Task: estimate the rVV10 result for ordered GaTe₀.₂₅S₀.₇₅ in Cm, no. 8.
Answer: incompressibility 30 GPa

Task: estimate the r²SCAN result for an ordered Ti₂In₀.₅Ga₀.₅(110) slab in C2/m, no. 12 (11.4 Å film).
Answer: surface energy 1.9 J/m2

Task: estimate the HSEsol result for a neutral Pd-on-Pt antisite in Sc2PtPd in Fm-3m (32-atom cell).
Answer: electronic DOS in a window of about ±0.4 eV centered on the Fermi energy 0.480 states/eV per atom

Task: estimate the HISS result for a MoCo₃Ni₄(100) slab in I4/mmm, no. 139 (6.9 Å film).
Answer: computed E_gap 0.0 eV